Calculated properties

Within r²SCAN with HSE06 band edges, W on C's site in Si2CN4 (Aea2) (with chemical potentials relative to the elements of -1.76 eV for W and 0 eV for C) (remark: the host itself is unstable; the chemical potentials are unsure; not converged with the cell's size; not checked against measurements) is found to have an E_f(q = +2, EF = E_VBM) of 0.67 eV, an E_f(q = +1, EF = E_VBM) of 2.55 eV, an E_f(q = 0, EF = E_VBM) of 4.92 eV, an E_f(q = -1, EF = E_VBM) of 7.93 eV, an E_f(q = -2, EF = E_VBM) of 11.79 eV and a defect formation energy at mid-gap of 4.92 eV.
The ligand transfer F* + AlCl(CH3)2 → CH3* + AlFCl(CH3), which hands CH3 to a top Hf atom (originally bonded to 5 F and 3 O) on surface-fluorinated monoclinic HfO2(-111) (F coverage: 18.3 atoms/nm²) (1.31 nm² surface cell) was studied in rev-vdW-DF2//r²SCAN+rVV10 (remark: not checked against measurements; other bonds change too; the starting site has a lower form; the surface is metastable, as it has a lower form), where its reaction energy from the most strongly bound state found to the separated products equals 1.90 eV.
A Si atom (bonded to 3 C at 1.83 to 1.88 Å and 1 Si at 2.25 Å; bonded to the added Si; 1.3 Å into the 4H-SiC from the interface) at Si on C's site (charge 0; 0.2 Å into the amorphous SiO2 from the interface) in a stack of SiO2 on 4H-SiC(1-100) was studied in HSE06 ΔSCF (remark: atoms' shifts narrowly missed their lab check; one small model of the interface; the frozen core made Si's shifts 12% too large in test molecules), where its Si 2p chemical shift relative to the same atom in the absence of the defect equals -0.56 eV.
An O atom (bonded to 4 Zn; 3.16 Å from the defect) at interstitial H (charge -1; as a hydroxyl; nearest metals In at 2.4 Å, Zn at 2.5 Å, Zn at 2.5 Å, In at 2.6 Å and Zn at 3.4 Å) in amorphous In-Zn oxide (In:Zn = 1:2) was studied in HSE06 on r²SCAN geometries (remark: such values missed their lab check; a learned potential made the glass; it may ionize in a larger cell; metals trap two of the electrons, and in HSE06 such forms are almost never as stable as charge +1), where its ¹⁷O C_Q equals -1.75 MHz.